DFT results

PBEsol predicts that ilmenite-type ZnSiO3 (R-3) (remark: without LO-TO splitting) has a highest Γ-point phonon frequency of 767 cm^-1.

PET-MAD-S 1.6 (machine-learned potential) gives TiCoSi (P-62m) (+1.2% uniaxial strain along [11-20]) (remark: without LO-TO splitting) a highest Γ-point phonon frequency of 437 cm^-1.

MACE-MPA-0 (machine-learned potential) predicts that Ru4CuAl5 (P-6m2) (remark: without LO-TO splitting) has a highest Γ-point phonon frequency of 299 cm^-1.

PBEsol gives BaSrCuAs2 (Cmc21) (+4.5% shear strain between [001] and [010]) (remark: without LO-TO splitting) a highest Γ-point phonon frequency of 211 cm^-1.

HSE06+D3(BJ) predicts that ZrMo2O8 (C2/m) (+3.38% shear strain between [100] and [010]) (remark: without LO-TO splitting) has a highest Γ-point phonon frequency of 1045 cm^-1.

PBEsol gives Sr4Sb2O (I4mm) (+1% uniaxial strain along [001]) (remark: without LO-TO splitting) a highest Γ-point phonon frequency of 293 cm^-1.

PET-OMat-S (machine-learned potential) gives In2AlGaS4 (P1) (remark: without LO-TO splitting) a highest Γ-point phonon frequency of 450 cm^-1.

r2SCAN gives Ti4Bi2Sb5As (Amm2) (-2.4% biaxial strain in the (010) plane) (remark: without LO-TO splitting) a highest Γ-point phonon frequency of 293 cm^-1.